First-principles data

At the r²SCAN level, TaS2Cl2 [P-1] shows a G-modulus of 13 GPa and a Young modulus of 33 GPa.

At the r2SCAN+rVV10 level, Na10YSb9Te20 [C2/c] shows an enthalpy of formation of -0.63 eV per atom.

According to r²SCAN, YCuSeS [P3m1] has a magnetic moment of 0.00 μB/atom.

According to r²SCAN, Co3Au6Ge5 [P-31m] has a ρ of 12.54 g cm⁻³, an energy above the convex hull of competing phases of 116 meV/atom, a cohesion energy of 3.77 eV per atom and a N(EF) of 0.34 per eV per atom.

According to r2SCAN+rVV10, AgCoP2S6 [C2] has a volume of 19.2 A^3/atom.

According to HSE06, NaBaSnSbO6 [F-43m] has a calculated electronic band gap of 1.86 eV.

According to r²SCAN, Sr5Ta4O15 [P-3c1] has a G-modulus of 73 GPa and a Young modulus of 185 GPa.

At the G0W0 with the Wannier-Mott model (from r2SCAN) level, ScSnS2Br [Pnma] (remark: with the binding by the Wannier-Mott model) shows a calculated optical energy gap from BSE on top of G0W0 of 2.76 eV and a lowest direct exciton energy (G0W0+BSE) of 2.76 eV.